Computed values

rev-vdW-DF2 gives the reaction Ta(CH3C(CH2)(CH3)N)(N(CH3)2)3* → Ta(N(CH3)2)3* + CH3C(CH2)(CH3)N* on Si-terminated TaSi2(10-12) (remark: this method puts whole depositions too far uphill) an energy change of the surface reaction, each species adsorbed on its own of -1.46 eV.
PBE0-D3(BJ)//ωB97X-D3(BJ) gives the gas-phase ion-pair formation e⁻ + Ti(NMe2)2 → Ti(NMe2)⁺ + NMe2⁻ + e⁻ (remark: not checked against measurements) a thermochemical onset at 0 K of 8.93 eV.
DD-PBE0 predicts that N on O's site in amorphous InGaZnO4 (cooled at 270 K/ps) (at an O site originally bonded to Zn at 1.87 Å, Zn at 1.98 Å, In at 2.08 Å, In at 2.22 Å, Fermi level at the conduction band minimum, against ½N2 and ½O2) (remark: a learned potential made the glass; not checked against measurements, and a related check on crystals missed; a single hole may be bound too weakly; one site in one model) has a formation energy of the defect in the 0 charge state of 4.98 eV.
RPBE gives atomic Si adsorbed on the Rh/Si-terminated (101) facet of RhSi (structure type MnP) (as-cleaved surface cell kept, top atoms shifted to the lowest minimum found) (remark: not checked against measurements) an E_f,eff (300 °C, stoichiometric bulk reference) of 0.91 eV.
HSE06-D3//r2SCAN+rVV10 gives InMe3 adsorbed on fluorinated wurtzite ZnO(10-10), with 11.9 F per nm² (coverage 0.75 per nm², reacted: split into InC2H6 (on F and O) and CH3 (on Zn), 1 In-C bond opened) (remark: not checked against measurements; the surface is metastable, as it has a lower form; other products may be lower) a reactive adsorption energy from the gas (negative if exothermic) of -1.64 eV.
HSE06-D3(BJ)//r2SCAN+rVV10 gives the reaction N-H* + SiMe2(nBu)(NMe2) → N-SiMe2(nBu)* + HNMe2 (SiMe2(nBu)(NMe2) = butyl(dimethylamino)dimethylsilane) on a-Si3N4 with 4.3 NH2/nm² and 4.3 NH/nm² (in-plane cell area 2.33 nm²) (remark: not checked against measurements; its edge-sharing tetrahedra may be unusually reactive; one patch of a glass that a learned potential made; the slab has a lower form) a reaction energy from the separated reactants to the adsorbed products of -1.23 eV, a reaction energy including product desorption, relative to the separated reactants of -0.76 eV and a ΔE_des (gaseous product) of 0.48 eV.
RPBE//rev-vdW-DF2 gives the reaction AlH(CH3)2* → Al(CH3)2* + H* on Al/Ni-terminated NiAl(110) precovered with 12.8 Al per nm² (0.94 nm² cell) (remark: this method puts whole depositions too far uphill; an adsorbed state may be short-lived) an energy change of the surface reaction, each species adsorbed on its own of 0.30 eV.
ωB97M-V/C-PCM//B3LYP-D4 gives the aqueous oxidation of the Si-H bond of Si(SiH3)(PH2)(OH)-H (a cluster model of silicon with phosphorus) by HO2⁻ (multistep oxidation in 1 M etchant with 3 extra explicit solvent waters) (remark: this method missed its lab check; probably too high, as this functional overestimates saddles with a long O-O bond) a relative Gibbs energy of TS2 at 25 °C (forming H-O, breaking Si-H and O-O, transferring H, separated reactants = 0) of 40.4 kJ/mol.
HSE06 on r2SCAN+rVV10 geometries predicts that a 7-layer stack of H-MoTe2 in AbA BcB CaC AbA BcB CaC AbA stacking (stacking written from the bottom layer up, anion sites capitalized) (remark: not checked against measurements) has a K-point valence band edge referenced to the upper vacuum level of -5.207 eV, a contribution of layer 1 from the bottom to the valence band maximum of 0.00 %, a contribution of layer 2 from the bottom to the valence band maximum of 0.00 %, a contribution of layer 3 from the bottom to the valence band maximum of 0.00 %, a contribution of layer 4 from the bottom to the valence band maximum of 0.00 % and a contribution of layer 5 from the bottom to the valence band maximum of 0.00 %.
r2SCAN+rVV10 gives the band of the antisymmetric C-H stretch of CH3 bonded to N (6 modes per cell) at the reacting site after the step Si-H* + Hf(NEtMe)4 → Si-Hf(NEtMe)3* + HNEtMe on H-terminated Si(111) (one H per surface Si atom) (1.2 nm² per periodic cell) (remark: not checked against measurements; this method's intensities are noisy on Si and Ge, and weak ones by twofold or more; the product may have lower forms) an IR intensity per cell with the field normal to the surface of 43 km/mol.
r2SCAN+rVV10 gives a free-standing (100) film of 3 cation layers cut from antipolar orthorhombic (Pbca) HfO2 (indexed on a 10.0 × 5.2 × 5.0 Å cell, bare) (remark: not checked against measurements; it may have no barrier to the lower form; only metastable) an eff. coordination no., cation layer 1 from the higher-vacuum-level side of 4.4, an eff. coordination no., cation layer 2 from the higher-vacuum-level side of 6.7 and an eff. coordination no., cation layer 3 from the higher-vacuum-level side of 5.3.
GGA-PBEsol predicts that a single Ru adatom on 1 ML pseudomorphic Co/Cu(111) (remark: the added element's arrangement is assumed) has a nearest-neighbor Co distance at the lowest-energy site of 2.29 Å, a height above the topmost atom of the clean surface at the most stable adsorption site of 1.61 Å, a Bader charge q in the most favorable site of -0.08 e, an absolute Hirshfeld spin moment of the adatom at its most stable site of 1.85 μ_B and a ΔE(hcp − fcc) of -0.058 eV.